DFT-r2SCAN gives orthorhombic MnNiP (Pnma) a mean Bader basin volume (Mn) of 10.1 Å³, a mean Bader basin volume (Ni) of 10.6 Å³ and a mean Bader basin volume (P) of 15.0 Å³.